- Cs3AuIBr [Imm2]: r2SCAN+SOC mixing energy relative to Cs3AuI2 and Cs3AuBr2 in the Immm structure 4.019 meV atom⁻¹